- HgMoNiIr [I4/mmm, tetragonal]: optB88-vdW (remark: doubtful: it includes the strain energy of another functional's geometry) excess enthalpy over a mechanical mixture of P4/mmm HgMoIr2 and P4/mmm HgMoNi2 -8.327 meV per atom